Calculated properties

monoclinic Se₂O₅ (P2₁/c, #14), (100)-oriented surface | r2SCAN+rVV10 | γ_surf: 0.1 J/m2
RbK2BiSe3 (P213), (210) surface | r2SCAN+rVV10 | γ_surf: 0.4 J/m2
monoclinic SnBe₂SiAs₄ (Pc, #7), (010)-oriented surface | r²SCAN | γ_surf: 0.8 J/m2
monoclinic Cu₇Na₆O₁₄ (C2/m, #12), (100)-oriented surface | r²SCAN | γ_surf: 0.5 J/m2
Mg2PtGa (Fm-3m), (311) surface | r²SCAN | γ_surf: 0.6 J/m2
hexagonal Ga₂Gd (P6/mmm, #191), (11-20)-oriented surface | r²SCAN | γ_surf: 1.4 J/m2
Mg3Se2S (Cmc21), (110) surface | r2SCAN+rVV10 | γ_surf: 0.6 J/m2
monoclinic SnLa₃CsTe₃ (P2₁/m, #11), (001)-oriented surface | r2SCAN+rVV10 | γ_surf: 0.4 J/m2
orthorhombic IrAs₂ (Fdd2, #43), (010)-oriented surface | r²SCAN | γ_surf: 1.4 J/m2
CaBeC (P4/nmm), (001) surface | r²SCAN | γ_surf: 0.3 J/m2
orthorhombic Sn₂TeSe (Pmc2₁, #26), (010)-oriented surface | r²SCAN | γ_surf: 0.2 J/m2
rhombohedral Al₃ErGe₃ (R-3, #148), (11-26)-oriented surface | r²SCAN | γ_surf: 0.9 J/m2
RbRh2HgSn5 (I4/mcm), (001) surface | r²SCAN | γ_surf: 0.2 J/m2
LiAl2TaO6 (R3), (2-1-13) surface | r²SCAN | γ_surf: 1.7 J/m2
hexagonal V₂Ta₃B₁₂ (P6/mmm, #191), (0001)-oriented surface | r²SCAN | γ_surf: 1.5 J/m2
Cu2MgSiTe4 (Pmn21), (110) surface | r2SCAN+rVV10 | γ_surf: 0.4 J/m2
BaPtAl (P-6m2), (10-11) surface | r²SCAN | γ_surf: 0.6 J/m2
monoclinic CuGeO₃ (P2₁/c, #14), (110)-oriented surface | r2SCAN+U | γ_surf: 0.9 J/m2
ZrNbFe3Rh (R3m), (01-15) surface | r²SCAN | γ_surf: 2.5 J/m2
Ba2GaNbO6 (Fm-3m), (210) surface | r²SCAN | γ_surf: 1.1 J/m2
tetragonal Ag₂BaSiS₄ (I-42m, #121), (100)-oriented surface | r2SCAN+rVV10 | γ_surf: 0.5 J/m2
tetragonal AlTi₂Hf (I4/mmm, #139), (100)-oriented surface | r²SCAN | γ_surf: 1.9 J/m2
hexagonal Ir₄Re₃ (P6₃/m, #176), (10-12)-oriented surface | r²SCAN | γ_surf: 3.4 J/m2
hexagonal GdO (P6₃/mmc, #194), (10-10)-oriented surface | r2SCAN+rVV10 | γ_surf: 1.4 J/m2